Computed values

ordered PbSi0.25Ge0.75 (space group No. 160)
functional: LDA
remark: without LO-TO splitting
highest phonon wavenumber at q = 0 (without LO–TO splitting): 384 cm⁻¹